HSE12s predicts that cubic perovskite MoBaO3 (under uniaxial strain of +0.5% in the [001] direction) has a mean density of states in a window of roughly ±0.2 eV centred on E_F of 0.327 states/eV per atom, an E(ε) − E(0) of -0.161 meV atom⁻¹ and an axial stress under uniaxial loading (tensile positive) of -0.093 GPa.
r²SCAN gives rhombohedral Sc2SiTe (R-3m, no. 166) (biaxial ε_∥ = -1%, (10-10) plane) a mean density of states in a window of roughly ±0.2 eV centred on E_F of 0.158 states/eV per atom, a mean Fermi velocity ⟨v_F⟩ of 5.797 10⁵ m/s, an E(ε) − E(0) of 2.003 meV atom⁻¹ and a ⟨σ_∥⟩ (tension positive) of -1.374 GPa.
optB88-vdW predicts that orthorhombic NbTa2HfC4 (Pmm2, no. 25) (using the HfTa2VC4 cell parameters) has a mean density of states in a window of roughly ±0.2 eV centred on E_F of 0.314 states/eV per atom.
HSE06 predicts that tetragonal AuMoZrHf (P4mm, no. 99) (using the HfZrMoRh cell parameters) has a mean density of states in a window of roughly ±0.2 eV centred on E_F of 0.561 states/eV per atom and a mean Fermi velocity ⟨v_F⟩ of 5.222 10⁵ m/s.
LDA predicts that tetragonal Cu2AgBr4 (I-4, no. 82) has a mean density of states in a window of roughly ±0.2 eV centred on E_F of 0.958 states/eV per atom.
HSE06 predicts that B19 IrW (biaxial ε_∥ = -1.5%, (010) plane) has a mean density of states in a window of roughly ±0.2 eV centred on E_F of 0.456 states/eV per atom, a mean Fermi velocity ⟨v_F⟩ of 6.670 10⁵ m/s, an E(ε) − E(0) of 17.30 meV atom⁻¹ and a ⟨σ_∥⟩ (tension positive) of -12.82 GPa.
LDA predicts that omega-columbium has a mean density of states in a window of roughly ±0.2 eV centred on E_F of 0.882 states/eV per atom and a mean Fermi velocity ⟨v_F⟩ of 4.622 10⁵ m/s.
PBEsol gives monoclinic ordered Ca2Pd2Mg0.5Zn0.5 (C2/m, no. 12) a mean density of states in a window of roughly ±0.2 eV centred on E_F of 0.402 states/eV per atom, a G_VRH of 28.42 GPa, a Young's modulus (Voigt–Reuss–Hill average) of 74.46 GPa, a Poisson's ratio from the Hill-averaged bulk and shear moduli of 0.310, a longitudinal wave velocity of the polycrystalline aggregate of 4.431 km/s and an isotropic aggregate V_S of 2.326 km/s.
rSCAN gives hexagonal AlLiCa (P-62m, no. 189) (using the CaMgAl cell parameters) (remark: doubtful) a mean density of states in a window of roughly ±0.2 eV centred on E_F of 0.932 states/eV per atom.
PBEsol predicts that rhombohedral YCaS2 (R-3m, no. 166) has a mean density of states in a window of roughly ±0.2 eV centred on E_F of 0.328 states/eV per atom, a mean Fermi velocity ⟨v_F⟩ of 6.773 10⁵ m/s, a G_VRH of 51.81 GPa, a Young's modulus (Voigt–Reuss–Hill average) of 128.0 GPa, a C11 of 146.9 GPa and a C12 of 39.25 GPa.
HSE06 gives monoclinic SnAuPd4 (C2/m, no. 12) (under uniaxial strain of -0.75% in the [001] direction) a mean density of states in a window of roughly ±0.2 eV centred on E_F of 0.298 states/eV per atom, an E(ε) − E(0) of 0.235 meV atom⁻¹ and an axial stress under uniaxial loading (tensile positive) of -0.667 GPa.
TM predicts that cubic ZnRh (Pm-3m, no. 221) has a mean density of states in a window of roughly ±0.2 eV centred on E_F of 0.679 states/eV per atom, a mean Fermi velocity ⟨v_F⟩ of 5.269 10⁵ m/s, a Drude ħω_p (rms average over x, y and z) of 7.112 eV and a (ρλ)_avg over directions of 7.370 10⁻¹⁶ Ω m².
rev-vdW-DF2 gives orthorhombic ordered In1.5Al0.5PN (Cmm2, no. 35) a mean density of states in a window of roughly ±0.2 eV centred on E_F of 0.093 states/eV per atom.
HSE06 gives cubic Cu2YMg (Fm-3m, no. 225) a mean density of states in a window of roughly ±0.2 eV centred on E_F of 0.741 states/eV per atom and a mean Fermi velocity ⟨v_F⟩ of 5.322 10⁵ m/s.
PBEsol+SOC predicts that cubic Laves phase Ru2La has a mean density of states in a window of roughly ±0.2 eV centred on E_F of 1.474 states/eV per atom.
PBEsol predicts that monoclinic ordered Hf0.25Zr0.75B (Cm, no. 8) has a mean density of states in a window of roughly ±0.2 eV centred on E_F of 0.709 states/eV per atom.